1. 4H-SiC(0001) with hydrogen surface termination, neutral N atom on Si's site, computational cell spanning 0.98 nm^2: rev-vdW-DF2//r²SCAN+rVV10 (remark: r2SCAN+rVV10 missed its lab check; the dopant has lost some of that site's bonds) segregation energy from the fifth atomic layer to the top atomic layer, with that site's H gone to the gas as ½ H2 (negative if favourable) -1.98 eV